| compound | space group | functional | theoretical Eg (direct) [eV] |
|---|---|---|---|
| InAlTeO₆ | P312, no. 149 | HSE06 | 3.99 |
| LiCuZrS₃ | P2₁/m, no. 11 | HSE06 | 1.64 |